Calculated properties

| crystal | functional | remark | log10 of the forward rate coefficient in s⁻¹ at 200 °C | log10 of the forward rate coefficient in s⁻¹ at 300 °C | log10 of the forward rate coefficient in s⁻¹ at 400 °C | log10 kb (s⁻¹ per site, unit coverages) at 300 °C |
|---|---|---|---|---|---|---|
| the reaction CH3C(CH)CH3* → CH3C(C)CH3* + H* on Ru(0001) | harmonic transition-state theory on r²SCAN+rVV10//rev-vdW-DF2 | the same calculation in rev-vdW-DF2 missed its lab check on barriers | 12.7 | 12.8 | 12.9 | 7.2 |